Simulation summary

When a surface Si atom (bonded to 4 O, and to N of the adsorbate; 1.5 Å below the adsorbate-free surface's top heavy atom) beside intact adsorbed pyridine on dried amorphous SiO2, with strained, exposed Si and 1.4 free OH per nm² (coverage 0.69 per nm²) is calculated with PBEsol ΔSCF on r²SCAN+rVV10 geometries (remark: its lab check passed, but had no case like this; one small patch, and a learned potential made the glass; the surface is metastable, as it has a lower form), the core-level Si 2p3/2 binding energy (from the vacuum level of the adsorbate-free surface, calibrated to one measured line) is 108.84 eV and the core-level Si 2p3/2 binding-energy shift (relative to the substrate's own line) is 0.27 eV.

When a surface Si atom (bonded to 2 Si, and to 2 F of the adsorbate; level with the adsorbate-free surface's top heavy atom) beside reacted F2 (split into 2 × F (on Si)) on Si(100)-(2×1) with the dangling bond of every dimer atom saturated by one H (coverage 0.85 per nm²) is calculated with PBEsol ΔSCF on r²SCAN+rVV10 geometries (remark: other products may be lower), the core-level Si 2p3/2 binding energy (from the vacuum level of the adsorbate-free surface, calibrated to one measured line) is 106.07 eV and the core-level Si 2p3/2 binding-energy shift (relative to the substrate's own line) is 2.08 eV.